hydroxylated (-111) surface of monoclinic HfO2 with 2.3 terminal and 2.3 bridging OH groups per nm², surface Hf atom (bonded to 6 O, and to O of the adsorbate; 1.6 Å below the adsorbate-free surface's top heavy atom) beside the adsorbed product of the step Ru(chd)(CO)3 → Ru(chd)(CO)2* + CO (chd = 1,3-cyclohexadiene), coverage 0.76 per nm² | PBEsol ΔSCF on r²SCAN+rVV10 geometries (remark: its lab check passed, but had no case like this; its calibration, in a metal, may not carry over; the product may have lower forms; less sure for a transition metal in a compound) | core-level Hf 4f7/2 binding energy (from the vacuum level of the adsorbate-free surface, calibrated to one measured line) 21.26 eV